Calculated properties

WPt2 (space group Immm, orthorhombic) | PBEsol+SOC | plasma energy ħω_p along a: 7.9 eV | plasma energy ħω_p in the b direction: 4.8 eV | c-axis plasma frequency: 3.5 eV
V4GaC3 (space group P6_3/mmc, hexagonal) | r2SCAN | plasma frequency: 2.6 eV | rms Fermi velocity √⟨v_F²⟩: 0.27 ×10⁶ m/s | density of states at the Fermi level for both spins: 0.38 per eV per atom | electron-phonon coupling strength: 0.22 | electron–phonon transport coupling constant λtr: 0.24 | phonon energy at which the cumulative transport electron-phonon coupling reaches half its total: 34 meV
MgTa3Ru4 (space group I4/mmm, tetragonal) | r2SCAN | plasma energy ħω_p along a: 3.9 eV | c-axis plasma frequency: 2.4 eV
NiCuAuZn (space group Pmmm, orthorhombic) | PBEsol+SOC | plasma frequency: 5.0 eV | rms Fermi velocity √⟨v_F²⟩: 0.71 ×10⁶ m/s | ω_log: 14 meV | root-mean-square phonon energy ħω_2 weighted by electron–phonon coupling: 17 meV | Eliashberg function moment 2∫ω α²F(ω) dω: 36 meV² | phonon energy ħω where cumulative λ(ω) reaches λ/2: 14 meV
ZrHg3 (space group Pm-3m, cubic) | r2SCAN | plasma frequency: 4.7 eV | rms Fermi velocity √⟨v_F²⟩: 0.47 ×10⁶ m/s | density of states at the Fermi level for both spins: 0.82 per eV per atom | electron-phonon coupling strength: 0.63 | electron–phonon transport coupling constant λtr: 0.78 | phonon energy at which the cumulative transport electron-phonon coupling reaches half its total: 7.4 meV
Sr2MgAu4Al3 (space group P-4m2, tetragonal) | PBEsol+SOC | plasma energy ħω_p along a: 4.8 eV | c-axis plasma frequency: 3.0 eV
CaCu4In (space group F-43m, cubic) | r2SCAN | plasma frequency: 5.1 eV | rms Fermi velocity √⟨v_F²⟩: 0.57 ×10⁶ m/s | density of states at the Fermi level for both spins: 0.49 per eV per atom | electron-phonon coupling strength: 0.35 | electron–phonon transport coupling constant λtr: 0.34 | phonon energy at which the cumulative transport electron-phonon coupling reaches half its total: 14 meV
ScCd3 (space group P63/mmc) | r2SCAN | plasma frequency: 4.5 eV | rms Fermi velocity √⟨v_F²⟩: 0.55 ×10⁶ m/s | density of states at the Fermi level for both spins: 0.54 per eV per atom | electron-phonon coupling strength: 0.30 | electron–phonon transport coupling constant λtr: 0.32 | phonon energy at which the cumulative transport electron-phonon coupling reaches half its total: 11 meV
La2InGe2 (space group P4/mbm) | r2SCAN | plasma frequency: 3.2 eV | rms Fermi velocity √⟨v_F²⟩: 0.47 ×10⁶ m/s | density of states at the Fermi level for both spins: 0.47 per eV per atom | electron-phonon coupling strength: 0.52 | electron–phonon transport coupling constant λtr: 0.55 | phonon energy at which the cumulative transport electron-phonon coupling reaches half its total: 11 meV
ZrTe3 (space group P2_1/m, monoclinic) | PBEsol+SOC | plasma frequency: 3.7 eV | rms Fermi velocity √⟨v_F²⟩: 0.72 ×10⁶ m/s | density of states at the Fermi level for both spins: 0.29 per eV per atom | electron-phonon coupling strength: 0.36 | electron–phonon transport coupling constant λtr: 0.48 | phonon energy at which the cumulative transport electron-phonon coupling reaches half its total: 12 meV
NiBi2 (space group C2/m, monoclinic) | PBEsol+SOC | plasma frequency: 3.5 eV | rms Fermi velocity √⟨v_F²⟩: 0.48 ×10⁶ m/s | density of states at the Fermi level for both spins: 0.48 per eV per atom | electron-phonon coupling strength: 0.50 | electron–phonon transport coupling constant λtr: 0.50 | phonon energy at which the cumulative transport electron-phonon coupling reaches half its total: 8.3 meV
Ca2NiPt2 (space group Immm, orthorhombic) | PBEsol+SOC | plasma frequency: 3.0 eV | rms Fermi velocity √⟨v_F²⟩: 0.43 ×10⁶ m/s | density of states at the Fermi level for both spins: 0.38 per eV per atom | electron-phonon coupling strength: 0.12 | electron–phonon transport coupling constant λtr: 0.13 | phonon energy at which the cumulative transport electron-phonon coupling reaches half its total: 13 meV
Ta5As4 (space group I4/m, tetragonal) | r2SCAN | plasma frequency: 2.6 eV | rms Fermi velocity √⟨v_F²⟩: 0.40 ×10⁶ m/s | density of states at the Fermi level for both spins: 0.30 per eV per atom | electron-phonon coupling strength: 0.31 | electron–phonon transport coupling constant λtr: 0.30 | phonon energy at which the cumulative transport electron-phonon coupling reaches half its total: 16 meV
CaRuAsF (space group P4/nmm, tetragonal) | r2SCAN | plasma energy ħω_p along a: 3.3 eV | c-axis plasma frequency: 0.16 eV
Zr5CSb3 (space group P63/mcm) | PBEsol+SOC | plasma energy ħω_p along a: 1.8 eV | c-axis plasma frequency: 2.7 eV
LaPd2Al3 (space group P6/mmm, hexagonal) | r2SCAN | plasma energy ħω_p along a: 5.8 eV | c-axis plasma frequency: 5.1 eV
ZrZnGaAl (space group Pmmm, orthorhombic) | r2SCAN | plasma energy ħω_p along a: 5.9 eV | plasma energy ħω_p in the b direction: 5.6 eV | c-axis plasma frequency: 5.7 eV
ordered TiGe0.25Si0.75 (space group P2_1/m, monoclinic) | r2SCAN | plasma frequency: 2.3 eV | rms Fermi velocity √⟨v_F²⟩: 0.36 ×10⁶ m/s | density of states at the Fermi level for both spins: 0.23 per eV per atom | electron-phonon coupling strength: 0.12 | electron–phonon transport coupling constant λtr: 0.12 | phonon energy at which the cumulative transport electron-phonon coupling reaches half its total: 29 meV
BaIrGe3 (space group I4mm, tetragonal) | r2SCAN | plasma frequency: 3.9 eV | rms Fermi velocity √⟨v_F²⟩: 0.62 ×10⁶ m/s | density of states at the Fermi level for both spins: 0.33 per eV per atom | electron-phonon coupling strength: 0.39 | electron–phonon transport coupling constant λtr: 0.38 | phonon energy at which the cumulative transport electron-phonon coupling reaches half its total: 14 meV
Ni3Pt (space group Pmmm, orthorhombic) | PBEsol | majority-spin plasma energy: 4.6 eV | density of states at the Fermi energy in the majority spin channel: 0.20 per eV per atom | electron-phonon coupling strength in the majority-spin channel: 0.084 | majority-spin transport electron-phonon coupling constant: 0.083 | plasma frequency of the minority-spin carriers: 4.2 eV | minority-spin DOS at EF: 1.42 per eV per atom
C15 ZrW2 | r2SCAN | plasma frequency: 4.6 eV | rms Fermi velocity √⟨v_F²⟩: 0.62 ×10⁶ m/s | ω_log: 18 meV | root-mean-square phonon energy ħω_2 weighted by electron–phonon coupling: 19 meV | Eliashberg function moment 2∫ω α²F(ω) dω: 78 meV² | phonon energy ħω where cumulative λ(ω) reaches λ/2: 18 meV
Mo5B2P (space group I4/mcm) | r2SCAN | plasma frequency: 5.0 eV | rms Fermi velocity √⟨v_F²⟩: 0.45 ×10⁶ m/s | density of states at the Fermi level for both spins: 0.60 per eV per atom | electron-phonon coupling strength: 1.06 | electron–phonon transport coupling constant λtr: 1.09 | phonon energy at which the cumulative transport electron-phonon coupling reaches half its total: 19 meV
Ag3BiSe4 (space group I-42m, tetragonal) | r2SCAN | plasma energy ħω_p along a: 2.2 eV | c-axis plasma frequency: 1.8 eV
YNi12B6 (space group R-3m) | r2SCAN | plasma frequency: 3.3 eV | rms Fermi velocity √⟨v_F²⟩: 0.30 ×10⁶ m/s | ω_log: 26 meV | root-mean-square phonon energy ħω_2 weighted by electron–phonon coupling: 35 meV | Eliashberg function moment 2∫ω α²F(ω) dω: 320 meV² | phonon energy ħω where cumulative λ(ω) reaches λ/2: 25 meV